First-principles data

According to transition-state theory on optB88-vdW//r2SCAN+rVV10, the reaction MoF6 → MoF5* + F* at a full inhibitor layer of (dimethylamino)trimethylsilane (bound by SiMe3(NMe2) → SiC5H14N* + ½ H2; 2.0 per nm²) on bare W(110) surface (1.48 nm² periodic slab, gas held at 10 Pa) (remark: not checked against measurements; an unconfirmed saddle; the inhibitors move aside, over an unknown barrier; with estimated vibrations) has a base-10 logarithm of the per-site net rate in s⁻¹ at 250 °C, assuming no competing reactions of 4.2, a base-10 logarithm of the per-site net rate in s⁻¹ at 400 °C, assuming no competing reactions of 4.1 and a base-10 logarithm of the per-site net rate in s⁻¹ at 550 °C, assuming no competing reactions of 4.1.
According to transition-state theory on optB88-vdW//r2SCAN+rVV10, the reaction Ru(EtCp)2 → C14H17Ru* + H* (by C-H scission; Ru(EtCp)2 = bis(ethylcyclopentadienyl)ruthenium) at a full inhibitor layer of butylphosphonic acid (bound by BuPO3H2 → PC4H10O3* + ½ H2; 5.4 per nm²) on bare Co(0001) (1.47 nm² cell, gas at 10 Pa) (remark: not checked against measurements; a structure isn't fully relaxed; a surface atom is drawn up, over an unknown barrier; from a constrained structure, not a true saddle; the final products' energy is unknown; the inhibitors move aside, over an unknown barrier; with estimated vibrations) has a base-10 logarithm of the per-site net rate in s⁻¹ at 150 °C, assuming no competing reactions of -59.8, a base-10 logarithm of the per-site net rate in s⁻¹ at 250 °C, assuming no competing reactions of -48.6 and a base-10 logarithm of the per-site net rate in s⁻¹ at 350 °C, assuming no competing reactions of -41.0.
According to transition-state theory on optB88-vdW//r2SCAN+rVV10, the reaction MoCl5 → MoCl4* + Cl* at a full inhibitor layer of (dimethylamino)trimethylsilane (bound by SiMe3(NMe2) → SiC4H12N* + CH3*; 1.1 per nm²) on pristine W-terminated WC(0001) surface (0.88 nm² periodic slab, gas held at 10 Pa) (remark: not checked against measurements; an upper limit; other bonds change too; with estimated vibrations) has a base-10 logarithm of the per-site net rate in s⁻¹ at 250 °C, assuming no competing reactions of 4.1, a base-10 logarithm of the per-site net rate in s⁻¹ at 400 °C, assuming no competing reactions of 4.1 and a base-10 logarithm of the per-site net rate in s⁻¹ at 550 °C, assuming no competing reactions of 4.0.
At the transition-state theory on rev-vdW-DF2//r2SCAN+rVV10 level, the reaction Ru(tmm)(CO)3 → Ru(tmm)(CO)2* + CO (Ru(tmm)(CO)3 = tricarbonyl(trimethylenemethane)ruthenium) on aminated monoclinic HfO2(001), with 3.8 bridging NH2 and 3.8 bridging OH per nm² (1.06 nm² cell, gas at 10 Pa) (remark: this method missed its lab check on sticking probabilities; a lower path may exist; a lower, reacted state exists; the slab has a lower form) shows a base-10 logarithm of the per-site net rate in s⁻¹ at 150 °C, assuming no competing reactions of -14.9, a base-10 logarithm of the per-site net rate in s⁻¹ at 250 °C, assuming no competing reactions of -12.0, a base-10 logarithm of the per-site net rate in s⁻¹ at 350 °C, assuming no competing reactions of -10.0 and a base-10 logarithm of the per-site net rate in s⁻¹ at 450 °C, assuming no competing reactions of -8.6.
According to transition-state theory on optB88-vdW//r2SCAN+rVV10, the reaction Hf(NMe2)4 → C8H23HfN4* + H* (by C-H scission; Hf(NMe2)4 = tetrakis(dimethylamido)hafnium) at a full inhibitor layer of pyridine (bound by pyridine → C5H4N* + ½ H2; 4.2 per nm²), less one molecule per cell, on bare Pt(111) surface (1.67 nm² periodic slab, gas held at 10 Pa) (remark: not checked against measurements; assumes that the H is carried off; with estimated vibrations) has a base-10 logarithm of the per-site net rate in s⁻¹ at 150 °C, assuming no competing reactions of -5.9, a base-10 logarithm of the per-site net rate in s⁻¹ at 250 °C, assuming no competing reactions of -6.0 and a base-10 logarithm of the per-site net rate in s⁻¹ at 350 °C, assuming no competing reactions of -5.9.
According to transition-state theory on rev-vdW-DF2//r2SCAN+rVV10, the reaction C4H9S* → C4H9* + S* at a full inhibitor layer of butanethiol (bound by BuSH → C4H9S* + ½ H2; 5.7 per nm²) on bare Ru(0001) (1.57 nm² cell) (remark: r2SCAN+rVV10 missed its lab check on layers' densities and losses; the loss may only thin the layer; the product can fall back, so it assumes a further step that takes 1 s; the products may lie far above their lowest places; with estimated vibrations) has a base-10 logarithm of the per-site net rate in s⁻¹ at 150 °C, assuming no competing reactions of -2.6.
At the transition-state theory on rev-vdW-DF2//r2SCAN+rVV10 level, the reaction [C5H7O2]* + Ru(chd)(CO)3 → [C5H7O2]Ru(chd)(CO)2* + CO (Ru(chd)(CO)3 = tricarbonyl(1,3-cyclohexadiene)ruthenium) at a full inhibitor layer of acetylacetone (enol) (bound by Hacac → C5H7O2* + ½ H2; 2.7 per nm²), less one molecule per cell, on bare Cu(111) (1.48 nm² cell, gas at 10 Pa) (remark: not checked against measurements; from a constrained structure, not a true saddle; with estimated vibrations) shows a base-10 logarithm of the per-site net rate in s⁻¹ at 150 °C, assuming no competing reactions of -9.8, a base-10 logarithm of the per-site net rate in s⁻¹ at 250 °C, assuming no competing reactions of -7.9 and a base-10 logarithm of the per-site net rate in s⁻¹ at 350 °C, assuming no competing reactions of -6.6.
According to transition-state theory on HSE06-D3(BJ)//r2SCAN+rVV10, the reaction MoOF3* + H2 → MoHOF2* + HF on amorphous Ta2O5 with 4.7 OH per nm², carrying the product of O-H* + MoOF4 → O-MoOF3* + HF (1.27 nm² periodic slab, gas held at 10 Pa) (remark: not checked against measurements; an unconfirmed saddle; one patch of a glass that a learned potential made; the precursor's own reaction is doubtful; the slab has a lower form; with estimated vibrations) has a base-10 logarithm of the per-site net rate in s⁻¹ at 150 °C, assuming no competing reactions of -11.0, a base-10 logarithm of the per-site net rate in s⁻¹ at 250 °C, assuming no competing reactions of -8.3, a base-10 logarithm of the per-site net rate in s⁻¹ at 350 °C, assuming no competing reactions of -6.5 and a base-10 logarithm of the per-site net rate in s⁻¹ at 450 °C, assuming no competing reactions of -5.2.
At the transition-state theory on optB88-vdW//r2SCAN+rVV10 level, the reaction Ru(chd)(CO)2* + H2 → RuH(CO)2(chd·H)* (and then RuC8H10O2 leaves to the gas) on TiN(111), with a full layer of O in the places of the next N, and H on one O in three, carrying the product of Ru(chd)(CO)3 → Ru(chd)(CO)2* + CO (0.93 nm² periodic slab, gas held at 10 Pa) (remark: not checked against measurements; a higher saddle may lie on the way; an unconfirmed saddle; an upper limit; from a constrained structure, not a true saddle) shows a base-10 logarithm of the per-site net rate in s⁻¹ at 150 °C, assuming no competing reactions of -1.8, a base-10 logarithm of the per-site net rate in s⁻¹ at 250 °C, assuming no competing reactions of -0.5, a base-10 logarithm of the per-site net rate in s⁻¹ at 350 °C, assuming no competing reactions of 0.2 and a base-10 logarithm of the per-site net rate in s⁻¹ at 450 °C, assuming no competing reactions of 0.8.
At the transition-state theory on optB88-vdW//r2SCAN+rVV10 level, the reaction C-H* + RuO4 → C-(RuO4·H)* on α-cristobalite SiO2(101) with a surface OCH3 density of 4.9 nm⁻² (1.63 nm² periodic slab, gas held at 10 Pa) (remark: r2SCAN+rVV10 missed its lab check on sticking probabilities) shows a base-10 logarithm of the per-site net rate in s⁻¹ at 150 °C, assuming no competing reactions of -4.9, a base-10 logarithm of the per-site net rate in s⁻¹ at 250 °C, assuming no competing reactions of -4.1, a base-10 logarithm of the per-site net rate in s⁻¹ at 350 °C, assuming no competing reactions of -3.5 and a base-10 logarithm of the per-site net rate in s⁻¹ at 450 °C, assuming no competing reactions of -4.0.
At the transition-state theory on ωB97M-V//r2SCAN+rVV10 level, the reaction Hf(NMe2)4 → Hf(NMe2)3* + NMe2* (Hf(NMe2)4 = tetrakis(dimethylamido)hafnium) at a full inhibitor layer of aniline (bound by aniline → aniline*; 0.9 per nm²) on a-Al2O3 with 7.2 F/nm² (1.11 nm² periodic slab, gas held at 10 Pa) (remark: not checked against measurements; from a constrained structure, not a true saddle; in the adsorbed product the ligand only bridges to the surface; no saddle was found; one patch of a glass that a learned potential made; the product can fall back, so it assumes a further step that takes 1 s; the slab has a lower form; with estimated vibrations) shows a base-10 logarithm of the per-site net rate in s⁻¹ at 150 °C, assuming no competing reactions of 3.9, a base-10 logarithm of the per-site net rate in s⁻¹ at 250 °C, assuming no competing reactions of 2.8 and a base-10 logarithm of the per-site net rate in s⁻¹ at 350 °C, assuming no competing reactions of -0.4.
At the transition-state theory on rev-vdW-DF2//r2SCAN+rVV10 level, the reaction Cl* + Si3H8 → H* + SiH(SiH3)2Cl on silicon (100) surface, 2×1 dimer reconstruction, with one chlorine atom on each dimer atom (1.18 nm² periodic slab, gas held at 10 Pa) (remark: this method missed its lab check on sticking probabilities; with estimated vibrations) shows a base-10 logarithm of the per-site net rate in s⁻¹ at 150 °C, assuming no competing reactions of -15.8, a base-10 logarithm of the per-site net rate in s⁻¹ at 250 °C, assuming no competing reactions of -12.9, a base-10 logarithm of the per-site net rate in s⁻¹ at 350 °C, assuming no competing reactions of -10.9 and a base-10 logarithm of the per-site net rate in s⁻¹ at 450 °C, assuming no competing reactions of -9.5.
At the transition-state theory on r2SCAN+rVV10 level, the reaction Ta(NtBu)(NMe2)3 → Ta(NtBu)(NMe2)2* + NMe2* (Ta(NtBu)(NMe2)3 = (tert-butylimido)tris(dimethylamido)tantalum) at a full inhibitor layer of (dimethylamino)trimethylsilane (bound by SiMe3(NMe2) → SiC5H14N* + ½ H2; 2.0 per nm²) on bare Mo(110) (1.54 nm² cell, gas at 10 Pa) (remark: not checked against measurements; from a constrained structure, not a true saddle; the inhibitors move aside, over an unknown barrier; the product can fall back, so it assumes a further step that takes 1 s; with estimated vibrations) shows a base-10 logarithm of the per-site net rate in s⁻¹ at 150 °C, assuming no competing reactions of -32.8, a base-10 logarithm of the per-site net rate in s⁻¹ at 250 °C, assuming no competing reactions of -30.1 and a base-10 logarithm of the per-site net rate in s⁻¹ at 350 °C, assuming no competing reactions of -28.3.
According to transition-state theory on optB88-vdW//r2SCAN+rVV10, the reaction O-H* + MoCl5 → O-MoCl4* + HCl at a full inhibitor layer of trimethoxy(propyl)silane (bound by Si(nPr)(OMe)3 + H* → SiC5H13O2* + CH4O; 2.0 per nm²), less one molecule per cell, on amorphous WO3 with 4.1 OH per nm² (a model of tungsten's native oxide) (1.46 nm² cell, gas at 10 Pa) (remark: not checked against measurements; from a constrained structure, not a true saddle; one patch of a glass that a learned potential made; with estimated vibrations) has a base-10 logarithm of the per-site net rate in s⁻¹ at 250 °C, assuming no competing reactions of 0.8, a base-10 logarithm of the per-site net rate in s⁻¹ at 400 °C, assuming no competing reactions of 0.6 and a base-10 logarithm of the per-site net rate in s⁻¹ at 550 °C, assuming no competing reactions of 0.5.
At the transition-state theory on rev-vdW-DF2//r2SCAN+rVV10 level, the reaction MoO2Cl2 → MoOCl2* + O* at a full inhibitor layer of aniline (bound by aniline → C6H6N* + ½ H2; 3.0 per nm²) on bare Rh(111) (0.99 nm² cell, gas at 10 Pa) (remark: not checked against measurements; an unconfirmed saddle; its electronic state is in doubt; r2SCAN+rVV10's magnetism here may be an artefact; the product can fall back, so it assumes a further step that takes 1 s; with estimated vibrations) shows a base-10 logarithm of the per-site net rate in s⁻¹ at 250 °C, assuming no competing reactions of -14.6, a base-10 logarithm of the per-site net rate in s⁻¹ at 400 °C, assuming no competing reactions of -14.3 and a base-10 logarithm of the per-site net rate in s⁻¹ at 550 °C, assuming no competing reactions of -14.0.
According to transition-state theory on r2SCAN+rVV10, the reaction butanal → C4H7O* + H* (by C-H scission, with the H going to the surface's N) on bare cubic TaN(100), distorted (1.54 nm² cell, gas at 10 Pa) (remark: this method missed its lab check on sticking probabilities; a bond of the adsorbed molecule is much longer than in the gas; its electronic state is in doubt; the ideal slab's distortion is peculiar to this cell; the product can fall back, so it assumes a further step that takes 1 s) has a base-10 logarithm of the per-site net rate in s⁻¹ at 150 °C, assuming no competing reactions of -11.6, a base-10 logarithm of the per-site net rate in s⁻¹ at 250 °C, assuming no competing reactions of -9.6, a base-10 logarithm of the per-site net rate in s⁻¹ at 350 °C, assuming no competing reactions of -8.2 and a base-10 logarithm of the per-site net rate in s⁻¹ at 450 °C, assuming no competing reactions of -7.2.
At the transition-state theory on HSE06-D3(BJ)//r2SCAN+rVV10 level, the reaction Si-H* + Ru(dmbd)(CO)3 → Si-Ru(CO)3(dmbd·H)* (Ru(dmbd)(CO)3 = tricarbonyl(2,3-dimethylbutadiene)ruthenium) on (0001) face of 4H-SiC with a single hydrogen atom on every outermost silicon (0.98 nm² periodic slab, gas held at 10 Pa) (remark: r2SCAN+rVV10 missed its lab check on sticking probabilities; on the hexagonally stacked one of this polytype's two terraces; the product can fall back, so it assumes a further step that takes 1 s; with estimated vibrations) shows a base-10 logarithm of the per-site net rate in s⁻¹ at 150 °C, assuming no competing reactions of -24.6, a base-10 logarithm of the per-site net rate in s⁻¹ at 250 °C, assuming no competing reactions of -22.4, a base-10 logarithm of the per-site net rate in s⁻¹ at 350 °C, assuming no competing reactions of -20.9 and a base-10 logarithm of the per-site net rate in s⁻¹ at 450 °C, assuming no competing reactions of -19.8.
At the transition-state theory on optB88-vdW//r2SCAN+rVV10 level, the reaction MoO2Br* + H2 → MoHOBr(OH)* on amorphous TiO2 with 4.1 OH per nm², carrying the product of O-H* + MoO2Br2 → O-MoO2Br* + HBr (1.46 nm² periodic slab, gas held at 10 Pa) (remark: not checked against measurements; one patch of a glass that a learned potential made; the precursor's own reaction is doubtful; the product can fall back, so it assumes a further step that takes 1 s; with estimated vibrations) shows a base-10 logarithm of the per-site net rate in s⁻¹ at 150 °C, assuming no competing reactions of -16.8, a base-10 logarithm of the per-site net rate in s⁻¹ at 250 °C, assuming no competing reactions of -14.1, a base-10 logarithm of the per-site net rate in s⁻¹ at 350 °C, assuming no competing reactions of -13.8 and a base-10 logarithm of the per-site net rate in s⁻¹ at 450 °C, assuming no competing reactions of -13.6.
According to transition-state theory on rev-vdW-DF2//r2SCAN+rVV10, the reaction SiMe3(NMe2) → C5H14NSi* + H* (by C-H scission; SiMe3(NMe2) = (dimethylamino)trimethylsilane) on bare Ta(110) surface (1.23 nm² periodic slab, gas held at 10 Pa) (remark: this method missed its lab check on sticking probabilities) has a base-10 logarithm of the per-site net rate in s⁻¹ at 150 °C, assuming no competing reactions of 4.0, a base-10 logarithm of the per-site net rate in s⁻¹ at 250 °C, assuming no competing reactions of 2.9, a base-10 logarithm of the per-site net rate in s⁻¹ at 350 °C, assuming no competing reactions of 2.0 and a base-10 logarithm of the per-site net rate in s⁻¹ at 450 °C, assuming no competing reactions of 1.4.
At the transition-state theory on optB88-vdW//r2SCAN+rVV10 level, the reaction O-H* + Ru(tmm)(CO)3 → O-Ru(CO)3(tmm·H)* (Ru(tmm)(CO)3 = tricarbonyl(trimethylenemethane)ruthenium) at a full inhibitor layer of pyridine (bound by pyridine → C5H4N* + H*; 2.0 per nm²) on amorphous MoO3 with an OH density of 4.1 nm⁻², as a model of native Mo oxide (1.46 nm² periodic slab, gas held at 10 Pa) (remark: not checked against measurements; a structure isn't fully relaxed; from a constrained structure, not a true saddle; its electronic state is in doubt; one patch of a glass that a learned potential made; the product can fall back, so it assumes a further step that takes 1 s; with estimated vibrations) shows a base-10 logarithm of the per-site net rate in s⁻¹ at 150 °C, assuming no competing reactions of -2.0, a base-10 logarithm of the per-site net rate in s⁻¹ at 250 °C, assuming no competing reactions of -4.2 and a base-10 logarithm of the per-site net rate in s⁻¹ at 350 °C, assuming no competing reactions of -5.6.